Calculated properties

| Compound | Symmetry | System | Functional | Remark | Calculated direct band gap [eV] | lab value |
|---|---|---|---|---|---|---|
| NaSc2SbO6 | R3 | on the lattice of NaSc2BiO6 | HSE06 | - | 5.158 | - |
| SnCs2F6 | #225 | - | r²SCAN | - | 6.784 | - |
| In2Sr3O6 | #139 | +1.5% (001) biaxial strain | r²SCAN | - | 1.940 | - |
| thiourea (CH4N2S) | #62 | external pressure of 3 GPa | DD-RSH-CAM | - | 5.751 | - |
| SnTiLi8O8 | #38 | - | evGW0@PBEsol | - | 6.138 | - |
| C8H10ClN3O | #2 | - | DD-RSH-CAM | - | 5.367 | - |
| C8H26Al2N4 | P-1 | at 6 GPa | GLLB-SC | - | 6.782 | - |
| CHI3 | #173 | external pressure of 8 GPa | rVV10 | - | 1.389 | - |
| ordered HfSnS3.5Se0.5 | #156 | - | vdW-DF3-opt2 | - | 1.228 | - |
| HgCl2 | #62 | - | rev-vdW-DF2 | - | 2.642 | band gap 4.4 eV |
| ZnSnO2 | #11 | - | HSE06@PBE | doubtful | 2.279 | - |
| orthorhombic Ta3N5 | - | ε_[001] = -3%, uniaxial | HSE06 | - | 2.395 | - |